Simulation summary

ScMnPt2 (P4/mmm, no. 123) was studied in MACE-MPA-0 (machine-learned potential), where its formation energy equals -0.87 eV per atom.